Formula & Space group & Theory & Debye temperature from elastic constants [K] \\
\hline
ZnGaSnAs$_{3}$ & Imm2 & DFT (r2SCAN) & 300.9 \\
Y$_{2}$ReRu$_{2}$ & Immm & DFT (PBEsol) & 270.0 \\